First-principles data

HSE06 gives a defect pair of Nb at the Zr position and Sr at the Zr position (NbZr–SrZr) in monoclinic ZrO₂ in P2₁/c (ground-state configuration in each charge state) (remark: the pair may not be bound; the supercell may bias an open shell's anisotropy; it may have changed its form; not checked against measurements) a (-2/-3) charge transition level above the VBM at -2% biaxial strain in the (001) plane of 5.097 eV.

HSE06 gives Ag on Zn's site next to a vacancy of O in wurtzite ZnO in P63mc (in its lowest form at each charge) (remark: a charge isn't stable at this strain; not checked against measurements) a (+2/+1) charge transition level above the VBM at -2% biaxial strain in the (001) plane of -0.031 eV.